DFT results

Formula	Space group	Theory	Computed VBM–CBM gap [eV]
cubic Co₃FeN	Pm3̄m	HSE12	0.00
tetragonal PdPt₄MgSb	P4/mmm	HSE12s	0.00